crystal & system & method & remark & length of the new Si-H bond in the product [Å] \\
\hline
Si(111) with every top Si atom bearing a single F & etch step (*Si)3SiF + H(g) → (*Si)2SiHF + *Si• (H• breaking the Si-Si back bond), 1.15 nm^2 surface supercell & r²SCAN+rVV10 & its electronic state is in doubt & 1.49 \\